Calculated properties

crystal  symmetry  method  surface energy γ [J/m2]
SrZnGa (121)  No. 44  DFT (r2SCAN)  0.76